Calculations on Ga2BiSb2 (Cmc21) with BEEF-vdW yield a magnetization M of 0.00 Bohr magnetons per atom.
Calculations on SnGa2ZnAs4 (I-42m) with r²SCAN yield a magnetization M of 0.00 Bohr magnetons per atom.
With r²SCAN, we obtain for Ge3N4 (P-43m) a magnetization M of 0.00 Bohr magnetons per atom.
With r²SCAN+U, we obtain for tetragonal Ba2YCu3O6 (P4/mmm) a magnetization M of 0.00 Bohr magnetons per atom.
With r²SCAN, we obtain for WTa4C4 (I4/m) a magnetization M of 0.00 Bohr magnetons per atom.
With r²SCAN, we obtain for Hf8AgNdCa2Ba4O24 (Pmm2) (remark: 4f moments left out) a magnetization M of 0.00 Bohr magnetons per atom.
Calculations on LaPdAuO4 (C2/c) with r²SCAN yield a magnetization M of 0.00 Bohr magnetons per atom.
With r²SCAN, we obtain for K6XeO8 (P-1) a magnetization M of 0.00 Bohr magnetons per atom.